Calculated properties

r²SCAN + T-matrix and Boltzmann transport gives a substitutional Sb impurity at the C site in 3C-silicon carbide (space group F-43m, no. 216) (q = +1, defect density 1×10²⁰ cm⁻³, without phonon-carrier scattering) (remark: this method missed its lab check on dopants that give free carriers; the defect's scattering is probably a little low) a mean phonon relaxation rate due to defect scattering at 2 THz of 1.7 ns⁻¹, a mean phonon relaxation rate due to defect scattering at 3 THz of 22 ns⁻¹, a mean phonon relaxation rate due to defect scattering at 4 THz of 600 ns⁻¹, a mean phonon relaxation rate due to defect scattering at 6 THz of 85 ns⁻¹, a mean phonon relaxation rate due to defect scattering at 8 THz of 120 ns⁻¹ and a mean phonon relaxation rate due to defect scattering at 12 THz of 110 ns⁻¹.
HSE06 (partly with r²SCAN force constants) + T-matrix and Boltzmann transport gives an Y substitutional in diamond (carbon) (q = -1, defect density 1×10²⁰ cm⁻³, without phonon-carrier scattering) (remark: the same calculation in r2SCAN missed its lab check on dopants that give free carriers; from a small supercell, whose images affect the defect strongly) a mean phonon relaxation rate due to defect scattering at 4 THz of 710 ns⁻¹, a mean phonon relaxation rate due to defect scattering at 6 THz of 26 ns⁻¹, a mean phonon relaxation rate due to defect scattering at 8 THz of 33 ns⁻¹, a mean phonon relaxation rate due to defect scattering at 12 THz of 85 ns⁻¹, a mean phonon relaxation rate due to defect scattering at 16 THz of 180 ns⁻¹ and a mean phonon relaxation rate due to defect scattering at 24 THz of 140 ns⁻¹.
PBEsol (partly with r²SCAN force constants) + T-matrix and Boltzmann transport predicts that a substitutional Na impurity at the Ga site in β-gallia (space group C2/m, no. 12) (octahedral Ga position, defect charge -2, N_defect = 1 x 10^20 cm^-3, carrier scattering of phonons omitted) (remark: the same calculation in r2SCAN missed its lab check on dopants that give free carriers; the defect's scattering is probably a little low) has a mean phonon relaxation rate due to defect scattering at 1.5 THz of 1.8 ns⁻¹, a mean phonon relaxation rate due to defect scattering at 2 THz of 6.8 ns⁻¹, a mean phonon relaxation rate due to defect scattering at 3 THz of 38 ns⁻¹, a mean phonon relaxation rate due to defect scattering at 4 THz of 55 ns⁻¹ and a mean phonon relaxation rate due to defect scattering at 6 THz of 81 ns⁻¹.
HSE06 (partly with r²SCAN force constants) + T-matrix and Boltzmann transport predicts that a substitutional La impurity at the Ga site in zinc-blende gallium(III) arsenide (space group F-43m, no. 216) (1 x 10^20 uncharged defects per cm³, lanthanum relaxed away from the ideal site) (remark: the same calculation in r2SCAN missed its lab check; from a small supercell, whose images affect the defect strongly; rough, as an atom is too loosely held to be harmonic) has a mean phonon relaxation rate due to defect scattering at 0.5 THz of 0.54 ns⁻¹, a mean phonon relaxation rate due to defect scattering at 1 THz of 6.5 ns⁻¹, a mean phonon relaxation rate due to defect scattering at 1.5 THz of 130 ns⁻¹, a mean phonon relaxation rate due to defect scattering at 2 THz of 94 ns⁻¹, a mean phonon relaxation rate due to defect scattering at 3 THz of 71 ns⁻¹ and a mean phonon relaxation rate due to defect scattering at 4 THz of 74 ns⁻¹.